- Hg₇O₆Cl₂ in P1̄, No. 2: r2SCAN+rVV10 formation energy -0.51 eV atom⁻¹
- Tl₂HgZnF₆ in R3̄, No. 148, gap: HSE06, wavelength: 589, thickness: 500: an independent-particle absorption spectrum (r2SCAN, shifted to HSE06's gap) V-number 30.0
- Si₃O₅(OH)₂ in C2/c, No. 15: r²SCAN electronic part of the relative permittivity at the r²SCAN level 2.30
- SrZnAl in P6₃/mmc, No. 194: r²SCAN V/N 25.9 Å3/atom
- PbFe2F6 in C2/c: constrained RPA (on PBEsol's bands without spin) partially screened Coulomb interaction U of the frontier d bands (cRPA) 6.2 eV, JH (cRPA, frontier d bands) 0.59 eV, correlation strength U/W of the frontier d bands from constrained RPA 4.17
- MnNi₆AlH₂ in Fm3̄m, No. 225: r²SCAN V/N 9.3 Å3/atom
- La₅RhTe₄ in R3̄m, No. 166: r²SCAN calculated bandgap 0.00 eV
- Na₂Tl₄(CO₃)₃ in Cm, No. 8: r²SCAN density 5.20 g/cm3, cohesive energy 4.66 eV atom⁻¹